Computed values

- Hf<sub>3</sub>Ni<sub>4</sub>Si<sub>4</sub> (No. 71), neutral Hf vacancy (12-fold site), 33-atom cell, from the pure elements: LDA (remark: doubtful: it includes the strain energy of another functional's geometry) defect formation enthalpy ΔH<sub>f</sub> 4.49 eV
- NbMoO<sub>4</sub> (No. 119), (100) facet, 7.9 Å film: rev-vdW-DF2 near-Fermi-level density of states (DOS, window half-width ≈ 0.2 eV) 0.241 states/eV per atom
- γ-TeO<sub>2</sub> (No. 19), P-on-O substitution (next to 1 Te), 1 in 16: r²SCAN0 theoretical width of the largest electronic gap close to E<sub>F</sub> 2.713 eV, theoretical energy gap between occupied and unoccupied states 2.713 eV, total magnetization of the cell 1 μ_B, largest atomic spin magnetic moment 0.394 μ_B [experimental value: undoped TeO2 (amorphous): optical gap = 3.79 eV (UV optical absorption)]
- ordered CdSiSb<sub>1.5</sub>As<sub>0.5</sub> (No. 5): PBEsol shear sound speed (polycrystalline) 2.190 km/s, Debye temperature from elastic constants 239.1 K
- RhNiCu<sub>6</sub> (No. 123), Fe-on-Cu substitution (next to 8 Cu and 4 Rh), 1 in 24: r2SCAN near-Fermi-level density of states (DOS, window half-width ≈ 0.4 eV) 0.671 states/eV per atom, spin polarization near E<sub>F</sub> -13.81 %, total magnetization of the cell 5.24 μ_B, largest atomic spin magnetic moment 3.352 μ_B
- YScAgCu (No. 99), (110) facet, 7.2 Å film: HSEsol near-Fermi-level density of states (DOS, window half-width ≈ 0.2 eV) 0.643 states/eV per atom
- Pt<sub>3</sub>Sn (No. 194), (0001) facet, 9.2 Å film: r2SCAN mean NN distance 2.807 angstrom, film thickness measured between the outermost atomic centers 7.123 angstrom, minimum distance between any two atoms 2.799 angstrom
- V2MoGe6 (C222), (001) surface, 6.6 Å film: HSE06 (remark: doubtful: it includes the strain energy of another functional's geometry) surface energy per unit area 1.29 J/m^2